Computed values

titanium disilicide (001) [Fddd]/tin dioxide (100) [P4_2/mnm] stack, lattice match 3 / r2SCAN+rVV10 (remark: this method failed a lab check: work of separation) / work of separation 2.64 J/m²
nickel ditelluride/1L-Sb2Te3 contact / r2SCAN+rVV10 / unrelaxed work of separation 0.316 J/m² / spacing 3.37 Å / work function of the contact 4.65 eV / change of vacuum level on adding the sheet -0.139 eV
In0.1875Ga0.8125Sb/Al0.8125Ga0.1875As0.125Sb0.875 on GaSb(001) / HSE06 + spin-orbit coupling / electron barrier from the first layer into the second 0.515 eV / hole barrier from the first layer into the second 0.485 eV / calculated first layer's gap 0.425 eV / calculated second layer's gap 1.43 eV
LaErIr2 [No. 123] / PBEsol / density 14.09 g/cm³ / energy above competing phases 101 meV/atom / states at Fermi level 0.42 per eV per atom
Zr5Si4 [P41212] / r2SCAN / density 5.67 g/cm³ / energy above competing phases 0 meV/atom / cohesive energy 6.19 eV/atom / states at Fermi level 0.52 per eV per atom; vs measured: density = 5.682 g/cm³ (X-ray)
zirconium nitride (100) [Fm-3m]/sodium fluoride (100) [Fm-3m] stack / r2SCAN+rVV10 (remark: this method failed a lab check: work of separation) / work of separation 1.37 J/m²
chromia(01-12) [R-3c]/BiGaO3(100) [Pcca] stack, lattice match 3 / r2SCAN+rVV10 / work of separation 1.62 J/m² / shortest distance across 1.94 Å / interface dipole 0.887 eV
beryllium aluminate (100) [Pnma]/calcium dialuminate (100) [C2/c] junction / r2SCAN+rVV10 with HSE06 band edges / valence offset (film less substrate) 0.541 eV / conduction offset (film less substrate) 3.07 eV
cadmium selenide (110) [F-43m]/indium phosphide (110) [F-43m] junction / r2SCAN+rVV10 with HSE06 band edges / valence offset (film less substrate) -0.436 eV / conduction offset (film less substrate) -0.428 eV
sodium chloride (110) [Fm-3m]/calcium stannate (100) [Pnma] stack, lattice match 2 / r2SCAN+rVV10 / work of separation 0.970 J/m² / shortest distance across 2.14 Å / interface dipole -1.53 eV
manganese(II) fluoride (100) [P4_2/mnm]/strontium nitride iodide (10-11) [R-3m] junction / r2SCAN+rVV10 with HSE06 band edges / valence offset (film less substrate) -3.33 eV / conduction offset (film less substrate) -1.31 eV
Hf3Si2 on top of zinc sulfide (001) / r2SCAN with HSE06 band edges (remark: this method failed a lab check: a barrier's change between two contacts on one III–V crystal; this method failed a lab check: a barrier's change between two nitrides or other such compounds on Si or Ge) / electron barrier 0.828 eV / hole barrier 2.53 eV
gold(111) [Fm-3m]/thallium hexachloroplatinate (111) [Fm-3m] stack / r2SCAN+rVV10 (remark: this method failed a lab check: work of separation) / work of separation 0.612 J/m²
zirconium dihydride (101) [I4/mmm]/BeO2H2(011) [P2_12_12_1] stack / r2SCAN+rVV10 (remark: this method failed a lab check: work of separation) / work of separation 0.609 J/m²
lithium fluoride (100) [Fm-3m]/zinc telluride (110) [F-43m] junction, lattice match 2 / r2SCAN+rVV10 with HSE06 band edges / valence offset (film less substrate) -4.16 eV / conduction offset (film less substrate) 5.66 eV
film of yttrium dihydride (111) [Fm-3m] on zinc sulfide (111)A [F-43m], lattice match 2 / r2SCAN+rVV10 with HSE06 band edges (remark: this method failed a lab check: a barrier's change between two metals on one substrate) / electron barrier 1.47 eV / hole barrier 1.94 eV
cobalt(0001) [P6_3/mmc]/TiGa3(101) [I4/mmm] stack / r2SCAN+rVV10 / work of separation 3.43 J/m² / shortest distance across 2.29 Å / contact potential 0.556 eV
arsenic telluride (001) [C2/m]/samarium oxysulfide (01-11) [P-3m1] stack / r2SCAN+rVV10 / work of separation 0.529 J/m² / shortest distance across 3.11 Å / interface dipole 0.0461 eV
Sr4P2O(001) [I4/mmm]/boron arsenate (100) [I-4] stack / r2SCAN+rVV10 / work of separation 1.30 J/m² / shortest distance across 1.68 Å / interface dipole -2.57 eV
praseodymium dihydride (111) [Fm-3m]/gallium antimonide (110) [F-43m] stack / r2SCAN+rVV10 / shortest distance across 1.78 Å / interface dipole -1.43 eV
Zr5Si3O [P63/mcm] / r2SCAN (remark: the crystal is unstable) / energy given off on taking up solid Mg 0.66 eV per Mg atom
lead fluoride (110) [Fm-3m]/scandium fluoride (110) [Pm-3m] stack / r2SCAN+rVV10 / work of separation 1.23 J/m² / shortest distance across 2.02 Å / interface dipole -3.33 eV
SiO2 [No. 217] / r2SCAN / net moment 0.00 μB/atom
rocksalt ZrC / r2SCAN / energy of formation -1.00 eV/atom; vs measured: formation enthalpy = -48.5 kcal/mol (298 K)